DFT results

- AlH5Mg [C2221]: r2SCAN+rVV10 bulk modulus 52 GPa
- RbNaZn3O4 [Cm]: r2SCAN bulk modulus 90 GPa
- LiO4SiV [Pnma]: r2SCAN+U bulk modulus 135 GPa
- MgO12V5 [P1]: r2SCAN+U bulk modulus 69 GPa
- CuHgSe2 [P21/c]: r2SCAN bulk modulus 43 GPa
- Ho3NTl [Pm-3m]: r2SCAN bulk modulus 99 GPa
- Sm2Cr2Fe15 [R-3m]: r2SCAN bulk modulus 134 GPa
- MgNbSc [P4/nmm]: r2SCAN bulk modulus 66 GPa
- N2SmTh [R-3m]: r2SCAN bulk modulus 168 GPa
- AgBiSr [P63/mmc]: PBEsol bulk modulus 42 GPa
- Ca4Ru6O19 [I23]: r2SCAN bulk modulus 106 GPa
- Mo3Ti5 [C2/m]: r2SCAN+rVV10 bulk modulus 161 GPa
- K2MgSb2Sr [Pmc21]: r2SCAN+rVV10 bulk modulus 26 GPa
- Al5GaMn4 [C2/m]: r2SCAN bulk modulus 92 GPa
- CrTa2O6 [P21/c]: r2SCAN+U bulk modulus 170 GPa
- B2CPu [R-3m]: r2SCAN bulk modulus 160 GPa